Simulation summary

Ba2 In3 Mg1 (Cm), under biaxial strain of -0.75% in the (001) plane / r2SCAN / longest distance from Ba to its first shell of neighbours: 4.441 Å / strain normal to the (001) plane: 0.431 %